GGA-PBE gives CuAu-ordered GaP0.5As0.5 a lowest optical phonon at the zone centre (negative if imaginary) of 88.68 cm⁻¹. GGA-PBE predicts that In3AlGa2Sb6 (P31m, #157) has a lowest optical phonon at the zone centre (negative if imaginary) of 35.05 cm⁻¹. PET-OMat-S+D3(BJ) (machine-learned potential) predicts that InGaAlAs3 (Cm, #8) has a lowest optical phonon at the zone centre (negative if imaginary) of 38.00 cm⁻¹. PET-OMAD-S (machine-learned potential) predicts that Y2PdInPb4 (P4/mmm, #123) has a lowest optical phonon at the zone centre (negative if imaginary) of 43.82 cm⁻¹. MACE-MPA-0 (machine-learned potential) predicts that MgCdNF (P3m1) (at 6 GPa) has a lowest optical phonon at the zone centre (negative if imaginary) of 64.37 cm⁻¹. GGA-PBEsol predicts that ordered Ga0.5Al0.5P0.5As0.5 (Pmm2, #25) has a lowest optical phonon at the zone centre (negative if imaginary) of 60.81 cm⁻¹, a mean electronic relative permittivity of 10.49 and a long-wavelength refractive index (mean over directions) of 3.239. r²SCAN gives ThOs2B2 (Fddd, #70) (+1% biaxial strain in the (010) plane) a lowest optical phonon at the zone centre (negative if imaginary) of 61.98 cm⁻¹. GGA-PBEsol gives WC-type molybdenum phosphide (at 2.5 GPa) a lowest optical phonon at the zone centre (negative if imaginary) of 417.3 cm⁻¹. r²SCAN predicts that NiHg4 (Im-3m, #229) (at 6 GPa) has a lowest optical phonon at the zone centre (negative if imaginary) of 29.78 cm⁻¹. PET-OMat-S (machine-learned potential) gives hcp copper (P63/mmc, #194) (+1.2% biaxial strain in the (11-20) plane) a lowest optical phonon at the zone centre (negative if imaginary) of 89.84 cm⁻¹. MACE-MPA-0+D3(BJ) (machine-learned potential) predicts that indium monotelluride (P63/mmc, #194) (on the lattice of InSe) has a lowest optical phonon at the zone centre (negative if imaginary) of 19.50 cm⁻¹. PBE+D3(BJ) predicts that hafnium ditelluride (P-3m1, #164) (+2% biaxial strain in the (0001) plane, other dimensions held) has a lowest optical phonon at the zone centre (negative if imaginary) of 95.98 cm⁻¹.